Computed values

trigonal Ga2 S1 Se1 (space group P3m1, #156), uniaxial [1-100] strain of +0.5% by r²SCANh -> calculated lowest direct band-gap energy E_dir 2.295 eV
trigonal Ca2 In2 S5 (space group P-3m1, #164), biaxially strained by +1.6% in the (0001) plane by HSE06+D3 -> calculated lowest direct band-gap energy E_dir 1.569 eV, strain energy 3.880 meV atom⁻¹, avg. in-plane stress (+ = tension) 1.548 GPa